Computed values

Ti<sub>6</sub>Ni<sub>7</sub>Ga<sub>16</sub> [Fm-3m, no. 225], at 6 GPa
functional: DFT-PBEsol
length of lattice vector a: 11.54 Å
mass per unit volume: 7.829 g cm⁻³
⟨d<sub>NN</sub>⟩: 2.428 Å
minimum first-shell distance around Ni: 2.367 Å
longest center-to-vertex distance in the Ni coordination polyhedron: 2.527 Å
relative volume variation: -4.206 %